First-principles data

formula	symmetry	system	method	result
CrB₂	#194	neutral vacant B site (site 2 of 3), 48-atom supercell, B-rich conditions	SevenNet-0 (machine-learned potential)	formation energy 0.88 eV
IrRhGe₄	#141	(100) surface plane, 8.3 Å slab	HSE	density of states within about 0.2 eV of the Fermi level 0.341 states/eV per atom
ordered Cd₀.₈Hg₀.₂S₀.₈Te₀.₂	#44	-	HSE	formation energy -0.62 eV per atom
ordered Sr₀.₂₅Ca₀.₇₅ZrO₃	#6	-	HSE	median energy of the optical transitions 10.06 eV